First-principles data

| compound | space group | system | theory | remark | result |
|---|---|---|---|---|---|
| amorphous In-Ga-Zn-O (In:Ga:Zn = 5:1:6) | - | O atom (bonded to 2 In and 2 Zn; 2.82 Å from the defect) at interstitial H (charge -1; as H on metal; nearest metals Zn at 1.7 Å, In at 2.0 Å, In at 2.8 Å, In at 3.0 Å and Zn at 3.1 Å) | r2SCAN | such values missed their lab check; a learned potential made the glass; usually not the lowest form at this charge | ¹⁷O C_Q 2.50 MHz; quadrupolar asymmetry parameter ηQ 0.88 |
| gas-phase DEA pathway from GaH2(NH3) to H plus a GaH(NH3)⁻ ion consisting of weakly bound subunits | - | - | r²SCAN-D4//ωB97X-D3(BJ) | not checked against measurements | minimum energy thermochemically required for the reaction at 0 K 2.06 eV |
| TaN | #187 | migration of the carbon interstitial, at the energy minimum C displaces one N atom and sits on its lattice site | r²SCAN+rVV10 on rescaled r²SCAN geometries | not checked against measurements; a lower path may have been missed | energy barrier to diffusion parallel to the (001) plane uncorrected for zero-point vibrations 2.68 eV; diffusion barrier in the (001) plane with r2SCAN zero-point correction 2.61 eV |
| cyclo[CH2CH2CH2CH2CH2CH2CH2CH2] surface species on rhodium (211) | - | - | rev-vdW-DF2 | this method missed its lab check on binding energies | harmonic free energy of adsorption at 10 Pa and 200 °C 0.22 eV; harmonic free energy of adsorption at 10 Pa and 300 °C 0.47 eV; harmonic free energy of adsorption at 10 Pa and 400 °C 0.73 eV |
| gas-phase reaction [GeEt2]2 → 2 GeEt2 | - | - | ωB97M-V//PBE0-D3(BJ) | not checked against measurements; unsure, as CCSD(T) disagrees | dissociation enthalpy at 298 K 136.9 kJ mol⁻¹; G(products) − G(reactants) at 298 K and 1 bar 79 kJ mol⁻¹; G(products) − G(reactants) at 500 K and 1 bar 37 kJ mol⁻¹; G(products) − G(reactants) at 700 K and 1 bar -4 kJ mol⁻¹ |
| gaseous CH2FCH2 | - | name: 2-fluoroethyl radical | binary-encounter-Bethe (BEB) theory on Hartree-Fock orbitals with an ωB97M-V threshold | not checked against measurements | Maxwellian-averaged ionization rate coefficient at an electron temperature of 2 eV 1.2e-16 m³/s; Maxwellian-averaged ionization rate coefficient at an electron temperature of 3 eV 8.5e-16 m³/s; Maxwellian-averaged ionization rate coefficient at an electron temperature of 5 eV 5.6e-15 m³/s; Maxwellian-averaged ionization rate coefficient at an electron temperature of 10 eV 3.3e-14 m³/s |
| Al at the coincidence interface of Ir(111) with Ti-terminated TiN(111) | - | one solute atom per 1.02 nm², matched at 16:13 surface cells, rotated by 13.9°, TiN strained by 0.8% and 0.8% | PBEsol | the same calculation in r2SCAN missed its lab check; an idealized interface, with no sites tried inside the TiN; the conductor would break within itself first | Δ(2γ_int) per solute atom in the Rice-Wang model, solute on the TiN fracture surface (negative = embrittling) 1.54 eV |
| tetragonal (P42/nmc) Hf0.5Zr0.5O2 with Nb on 6.25% of the cation sites and N on 3.12% of the anion sites | - | stress-free, one quasi-random Hf15Zr15Nb2O62N2 cell | r²SCAN+rVV10 | - | O effective coordination number 3.2; mean bond length of oxygen atoms 2.134 Å; N effective coordination number 2.6; mean bond length of nitrogen atoms 2.023 Å |
| 4H-SiC | P63mc | Fe on Si's site, 4H polytype, hexagonal (h) Si site, charge -1, 5 unpaired electrons, no free-carrier scattering, 1e20 defects/cm³ | r²SCAN + T-matrix and Boltzmann transport | this method missed its lab check on dopants that give free carriers; the defect's scattering is probably a little low; leaves out scattering by the defect's spin or reorientation | average phonon-defect scattering rate at 2 THz due to force-constant changes only 0.062 ns⁻¹; average phonon-defect scattering rate at 3 THz due to force-constant changes only 0.32 ns⁻¹; average phonon-defect scattering rate at 4 THz due to force-constant changes only 1.1 ns⁻¹; average phonon-defect scattering rate at 6 THz due to force-constant changes only 7.8 ns⁻¹; average phonon-defect scattering rate at 8 THz due to force-constant changes only 57 ns⁻¹; average phonon-defect scattering rate at 12 THz due to force-constant changes only 57 ns⁻¹ |
| fcc Ir | - | migration of the In_Ir–V_Ir pair, path: the lowest for long-range travel | PBEsol | this method missed its lab check | lowest principal component of the activation elastic dipole tensor, transition state minus the orientation average of the ground state (positive if the crystal expands) -3.0 eV; intermediate principal value of the saddle-point elastic dipole tensor relative to the orientation-averaged ground state (positive = expansive) 6.0 eV; largest principal value of the saddle-point elastic dipole tensor relative to the orientationally averaged ground-state dipole tensor (positive for lattice expansion) 20.9 eV |
| gaseous CBrI | - | name: bromoiodomethylene | ωB97M-V//ωB97X-D3(BJ) | - | E(triplet) − E(singlet) 0.55 eV |
| β-Si3N4(0001) slab carrying 6.0 OH and 6.0 NH surface groups per nm² | - | aniline adsorbed, in-plane cell area 1.50 nm² | transition-state theory on rev-vdW-DF2//r²SCAN+rVV10 | not checked against measurements; the slab has a lower form | kB T² d ln k_des/dT for molecular desorption at 250 °C 0.58 eV; log10 k_des (k_des in s⁻¹) for desorption of the intact molecule at 150 °C 10.1; log10 k_des (k_des in s⁻¹) for desorption of the intact molecule at 250 °C 11.5; log10 k_des (k_des in s⁻¹) for desorption of the intact molecule at 350 °C 12.4; log10 k_des (k_des in s⁻¹) for desorption of the intact molecule at 450 °C 13.0 |
| (101) surface of α-cristobalite SiO2 bearing 2.4 trimethylsiloxy and 2.4 OH groups per square nanometer | - | surface O atom (bonded to 2 Si; 2.7 Å below the surface's top heavy atom; one of 4 alike) | r²SCAN on r²SCAN+rVV10 geometries | one of several forms of this termination | ground-state QTAIM charge of O -1.63 e; final-state Bader charge of O, including the core-hole charge -0.91 e; range (max − min) of O 1s shifts over like atoms in the initial-state approximation 0.19 eV |
| amorphous InGaZnO4 with an O vacancy, quenched at a rate of 270 K/ps | - | 168-atom supercell, sample 5, EF at the CBM, referenced to ½O2 | HSE06 | a learned potential made the glass; not checked against measurements; corrected for the glass's own relaxation | site-minimum formation energy, charge +2 2.48 eV |
| a Si dangling bond (backed by one Ge, one O and one Si) with As in place of the Si near the interface of HfO2/SiO2 on Si0.75Ge0.25(001) strained to Si | - | 0.6 Å into the Si0.75Ge0.25 from interface 1, the upper (001) face of Si0.75Ge0.25 against SiO2 | HISS | one site in one model; not checked against measurements | passivation reaction energy (negative if exothermic) exchanging atoms with grey As and Si (Fermi level at mid-gap of Si0.75Ge0.25) -0.03 eV |
| wurtzite Al0.67Sc0.33N(0001) film sandwiched between V-terminated VN(111) electrodes under short-circuit conditions | - | film thickness 8 cation planes, less abundant cation ordered in zigzag chains, rock-salt-structured VN strained in-plane to match the film, atomically sharp interfaces, single-domain state | LDA on r²SCAN+rVV10 geometries | the same calculation in r2SCAN+rVV10 missed its lab check; an electrode reconstructed; includes any change in the interface's bonding | ΔφBn on switching P from pointing toward the electrode to pointing away from it -0.67 eV |
| amorphous In-Ga-O with In:Ga = 2:1 | - | O atom (bonded to 2 In and 1 Ga; 3.06 Å from the defect) at an O vacancy holding one H (charge -1; as H on metal; the missing O was bonded to 2 In and 1 Ga; nearest metals In at 1.8 Å, In at 2.2 Å, Ga at 2.9 Å, Ga at 3.2 Å and Ga at 3.2 Å) | r2SCAN | such values missed their lab check; a learned potential made the glass; it may ionize in a larger cell; metals trap two of the electrons, and in HSE06 such forms are almost never as stable as charge +1 | ¹⁷O C_Q 6.10 MHz; quadrupolar asymmetry parameter ηQ 0.34 |
| unsupported 8-cation-layer HfO2 (110) slab cleaved from the cubic Fm-3m phase | - | clean surface | r²SCAN+rVV10 | this method missed its lab check; the film left that phase as it relaxed, and what it became depends on the search | expansion (+) or contraction (−) of the 1–2 cation layer spacing relative to bulk (numbering starts at the outermost layer, both faces averaged) -30.6 %; expansion (+) or contraction (−) of the 2–3 cation layer spacing relative to bulk (numbering starts at the outermost layer, both faces averaged) 33.4 %; expansion (+) or contraction (−) of the 3–4 cation layer spacing relative to bulk (numbering starts at the outermost layer, both faces averaged) -19.6 %; expansion (+) or contraction (−) of the 4–5 cation layer spacing relative to bulk (numbering starts at the outermost layer, both faces averaged) 22.6 % |
| β-Ga2O3 | #12 | chlorine atom occupying an oxygen lattice site (Cl_O), lowest formation energy configuration for each q | r2SCAN | not checked against measurements | lowest principal value of the elastic dipole tensor for q = +1, EF = E_VBM (positive = expansive) 8.5 eV; P2 (principal elastic dipole components ordered P1 ≤ P2 ≤ P3, positive = expansive), q = +1, EF = E_VBM 11.0 eV; largest elastic dipole eigenvalue at charge +1, Fermi energy at the valence-band maximum (positive if the lattice expands) 14.8 eV |
| AuAl2 | #225 | fluorite structure, (001)[100] shear, other stress components relaxed | r2SCAN | the structure may change to another form before the highest stress | elastic strain energy per atom at a shear strain of 26.2% 122.9 meV per atom; elastic strain energy per atom at a shear strain of 28% 133.2 meV per atom |
| amorphous In-Ga oxide (In:Ga = 1:5) | - | O atom (bonded to 1 In and 2 Ga at 1.86 to 2.08 Å), defect-free, quenched sample 1 | LAK on r²SCAN geometries | such values missed their lab check; a learned potential made the glass | ¹⁷O C_Q 4.49 MHz |
| GaN | #186 | wurtzite, uniaxial compression along [2-1-10], all other stress components relaxed | r2SCAN | not checked against measurements; in r2SCAN an instability sets in before the peak | ratio of theoretical strength to Young's modulus (σth/E) 0.534 |
| antiperovskite Y3SnC | - | DFT-r2SCAN optimised crystal structure | PBEsol + Boltzmann transport with a constant relaxation time | the same calculation in r2SCAN missed its lab check on Hall coefficients for a constant mean free path | ordinary RH at 295 K (low-field limit, negative if electron-like) -6.04 ×10⁻¹⁰ m³/C |
| cubic diamond (C) | - | titanium substitutional (Ti_C), charge -1, spin 1/2, about D2d symmetry, nucleus: C with 4 C at 1.54 to 1.56 Å, 2.96 Å from the atom with the most spin, mean of 4 alike | r²SCAN on HSE06 geometries | in a test radical the isotropic part was over 25% off the all-electron value | ¹³C isotropic hyperfine parameter a_iso -2.10 MHz; ¹³C anisotropic hyperfine parameter b (A∥ = a + 2b) 0.52 MHz |